DFT results

pyrochlore yttrium pyrogermanate, (331) facet by r2SCAN (remark: may be polar) => surface energy 1.62 J/m2
Cu1 Li1 Rh1 Sb1 (P4/nmm, No. 129), (101) facet by PBEsol => surface energy 1.01 J/m2
Ga2 Hf1 Mg1 N4 (R-3m, No. 166), (01-12) facet by r2SCAN => surface energy 1.27 J/m2
B4 Os3 Rh1 Sr1 (I-4, No. 82), (123) facet by r2SCAN => surface energy 1.90 J/m2
In2TiSe5 (C2/m), (201) surface by r2SCAN (remark: perhaps lowered by a distortion) => surface energy 0.15 J/m2
Ge1 La1 O6 Sb1 (P312, No. 149), (10-10) facet by r2SCAN (remark: may be polar) => surface energy 1.40 J/m2
C1 Nb3 (Pmmn, No. 59), (031) facet by r2SCAN => surface energy 2.52 J/m2
In1 P1 Si8 (R3m, No. 160), (0001) facet by r2SCAN (remark: may be polar) => surface energy 1.22 J/m2